Simulation summary

SevenNet-l3i5 (machine-learned potential) run on Cu2ZnSiS2Se2 (No. 42), under an applied pressure of 6 GPa (remark: without LO-TO splitting) finished: highest-frequency Γ mode without LO–TO splitting = 477 cm⁻¹
PBEsol run on In3Ga3N4As2 (P3m1) (remark: without LO-TO splitting) finished: highest-frequency Γ mode without LO–TO splitting = 610 cm⁻¹
r2SCAN run on TiMnRhGe (No. 216), keeping the TiMnRhSn lattice (remark: doubtful; without LO-TO splitting) finished: highest-frequency Γ mode without LO–TO splitting = 206 cm⁻¹
MACE-MPA-0 (machine-learned potential) run on ScZnNiIn (No. 216) (remark: without LO-TO splitting) finished: highest-frequency Γ mode without LO–TO splitting = 205 cm⁻¹
optPBE-vdW run on SrMgPt2Al (I-4m2) (remark: without LO-TO splitting) finished: highest-frequency Γ mode without LO–TO splitting = 300 cm⁻¹
WC run on alpha′-Ag3In (No. 221), ε_[111] = +0.5%, uniaxial (remark: doubtful: the k-mesh, or the interpolation on it, may be too coarse; without LO-TO splitting) finished: highest-frequency Γ mode without LO–TO splitting = 166 cm⁻¹
r2SCAN+D3(BJ)-ATM run on Cs4BeAs2 (No. 166) (remark: without LO-TO splitting) finished: highest-frequency Γ mode without LO–TO splitting = 787 cm⁻¹
r2SCAN run on RhIn2 (No. 225) (remark: without LO-TO splitting) finished: highest-frequency Γ mode without LO–TO splitting = 164 cm⁻¹